DFT results

MnAl2Si [P6_3/mmc, No. 194] by r2SCAN → magnetic moment 0.00 Bohr magnetons per atom
FeCoSi2 [P2_1/m, No. 11] by r2SCAN → magnetic moment 0.00 Bohr magnetons per atom
GeSiS3 [P2_1/c, No. 14] by r²SCAN+rVV10 → magnetic moment 0.00 Bohr magnetons per atom
LaYSe3 [Pnma, No. 62] by r²SCAN+rVV10 → magnetic moment 0.00 Bohr magnetons per atom